First-principles data

formula; space group; case; theory; remark; result
GeSi₂; I4₁/amd; under 1.5 GPa; TPSSh; -; calculated lowest direct bandgap 0.999 eV
YCu₄Al₂; I4/mmm; -; PET-OMat-S (machine-learned potential); -; compression modulus 106 GPa
Cu₂CdPbSTe₃; Cm; in the unit cell of Cu₂CdGeSTe₃; PBEsol; without LO-TO splitting; top zone-centre optical mode 336 cm^-1
Hf₃ZrN₄; Pmm2; -; HSE03+SOC; -; calculated band-gap energy 0.00 eV
FrCsPb₂F₆; Fm3̄m; -0.8% biaxial strain parallel to (111); PBEsol; -; volume per atom 22.3 A^3/atom
LiSrP; P6̄m2; -2.4% biaxial strain parallel to (112̄0); PBEsol; without LO-TO splitting; top zone-centre optical mode 463 cm^-1
ZrNbWPd; Immm; -2% uniaxial strain along [010]; PBEsol; -; volume per atom 16.8 A^3/atom
CaAuAs; P6̄m2; uniaxial [11̄00] strain of +4.5%; PBEsol; -; lowest ω_opt(Γ) (< 0 if imaginary) 29.66 cm^-1
cristobalite-type aluminium orthophosphate; I4̄; +2.25% [100] uniaxial strain, lateral dimensions fixed; HSE06; -; "calculated lowest direct bandgap 7.410 eV; strain-induced change in total energy 1.563 meV/atom; longitudinal stress in uniaxial tension (+) or compression (−) 1.882 GPa"
InGaAlBN4; I-4; -; r2SCAN; -; volume per atom 10.4 A^3/atom
Hf2SnS4Se2; P-3m1; +5.4% shear strain between [0001] and [1-100]; MACE-MPA-0+D3(BJ) (machine-learned potential); without LO-TO splitting; top zone-centre optical mode 322 cm^-1
CoNi₃; I4/mmm; -; HSE06; doubtful: the cell isn't fully relaxed; enthalpy of formation -0.10 eV/atom
B₂Al₄P₅As; P3m1; -0.75% biaxial strain parallel to (0001); HSE06; -; calculated band-gap energy 1.12 eV
Cu₂ZnSiSSe₃; Cm; -0.8% biaxial strain parallel to (001); PBE0; -; calculated band-gap energy 2.51 eV
barium silicide; P6/mmm; +1% [112̄0] uniaxial strain, lateral dimensions fixed; r2SCAN; -; lowest ω_opt(Γ) (< 0 if imaginary) -83.30 cm^-1
ScAl₂CNO; R3̄m; uniaxial [112̄0] strain of -1.5%; r2SCAN+rVV10; -; "strain-induced change in total energy 2.754 meV/atom; longitudinal stress in uniaxial tension (+) or compression (−) -5.355 GPa"
In₂AlBAs₄; Amm2; -; N12; -; volume per atom 22.5 A^3/atom
Mg₄HfGeO₈; F4̄3m; -; PBEsol; -; volume per atom 10.8 A^3/atom
Sn₃Ge₂; R3m; -; r2SCAN; -; volume per atom 30.2 A^3/atom
NbVW; P3̄m1; under +1.8% shear between [0001] and [11̄00]; PBEsol; -; calculated band-gap energy 0.00 eV
palladium ditelluride; Pa3̄; -; PET-OMAD-S (machine-learned potential); without LO-TO splitting; top zone-centre optical mode 170 cm^-1
Sr₂CoAuO; P4/mmm; -; PBEsol; -; "mean density of states in a window of roughly ±0.2 eV centred on E_F 0.462 states/eV per atom; spin polarisation near the Fermi level -23.88 %; polycrystalline shear modulus in the Voigt-Reuss-Hill approximation 37.41 GPa; E_VRH 95.46 GPa; second-order elastic constant C11 115.5 GPa; second-order elastic constant C12 27.51 GPa"
BeAg2TiSe4; I-42m; -; r2SCAN+D3(BJ); -; hole effective mass (harmonic mean over directions) 1.827 m_0
Cd2Ge2AsP3; C2; +1% uniaxial strain along [100]; SG4; -; volume per atom 22.8 A^3/atom